Calculated properties

Formula	Space group	System	Functional	Remark	Result
bare (110) facet of GaP	-	etch step HF(g) → F (on 1 Ga) + H (on 1 P) (HF splitting its H-F bond, starting over Ga and P), 1.25 nm² cell	r²SCAN+rVV10	-	F-H separation at the saddle point (bond broken in the reaction) 1.25 Å; lower-bound estimate of the imaginary harmonic frequency at the transition state 846 cm^-1
Sr5Sn4O13	#36	-	HSE06 on r²SCAN+rVV10 geometries	-	calculated energy band gap 3.86 eV
zinc blende InP	-	missing P atom complexed with a C substitutional on P, charge +1, spin 1/2, about Cs symmetry, nucleus: P with 4 In at 2.54 to 2.59 Å, 2.54 Å from the atom with the most spin, mean of 2 alike	DD-PBE0 on HSE06 geometries	this charge is never the stable one	atomic spin population (Voronoi partitioning) 0.029 electrons
Rh(CH2CHCH2)(CO) + SiH2Cl2 → Rh(CH2CHCH2)(SiH2Cl)Cl(CO) (gas phase, oxidative addition)	-	-	ωB97X-D3(BJ)	an atom bridges the metal and another atom in the product	product Si-Cl distance for the bond that was broken 2.56 Å; product Mayer bond order for the broken silicon–chlorine bond 0.36; interatomic distance R(Rh-Si) of the newly created bond in the product 2.28 Å; Mayer bond order between the newly bonded Rh and Si atoms in the product 0.88; interatomic distance R(Rh-Cl) of the newly created bond in the product 2.35 Å; Mayer bond order between the newly bonded Rh and Cl atoms in the product 0.69
a-SiO2 (4.1 OH/nm²)	-	band of the antisymmetric C-H stretch of CH3 bonded to Si (4 modes per cell) at the reacting site after the step O-H* + SiMe3(OEt) → O-SiMe2(OEt)* + CH4, 1.5 nm² cell	DFT-PBEsol	not checked against measurements; one small patch, and a learned potential made the glass; the product may have lower forms	IR intensity per cell with the field normal to the surface 3.7 km/mol
amorphous indium zinc oxide with an atomic In:Zn ratio of 5:1	-	In atom (bonded to 5 O; 3.15 Å from the defect) at interstitial H (charge +1; as a hydroxyl; nearest metals In at 2.6 Å, In at 2.8 Å, In at 2.9 Å, In at 2.9 Å and In at 3.1 Å)	HSE06 on r²SCAN geometries	such values missed their lab check, which had only other elements; a learned potential made the glass	¹¹⁵In C_Q -201 MHz
HfO2/SiO2 gate stack on Si0.75Ge0.25(001) biaxially strained to Si	-	Si dangling bond (backed by two Ge and one Si) with Sb in place of the Si (charge 0; 0.2 Å into the Si0.75Ge0.25 from the Si0.75Ge0.25/SiO2 interface at the channel's lower face; nearest its centre are Sb at 0.0 Å, Ge at 2.6 Å and Ge at 2.6 Å) in a stack	PBEsol on HSE06 geometries	atoms' shifts narrowly missed their lab check; one small model of the interface; the alloy is an ordered stand-in	initial-state O 1s XPS shift produced by the defect at a single atomic site 3.8 Å from its center 0.03 eV; average initial-state Si 2p BE shift due to the defect for 2 atoms 3.8 Å from its center -0.01 eV; average initial-state Si 2p BE shift due to the defect for 3 atoms 3.9 Å from its center 0.00 eV; initial-state Si 2p XPS shift produced by the defect at a single atomic site 4.0 Å from its center 0.01 eV
cubic BN	-	S substitutional on N complexed with a C substitutional on N, charge +1, spin 1/2, about Cs symmetry, nucleus: B with 3 N at 1.54 to 1.55 Å and 1 C at 1.70 Å, 1.7 Å from the atom with the most spin	r²SCAN on HSE06 geometries	in a test radical the isotropic part was over 25% off the all-electron value	isotropic ¹¹B hyperfine coupling constant 23.5 MHz; ¹¹B anisotropic hyperfine constant b (A∥ = a + 2b) 12.8 MHz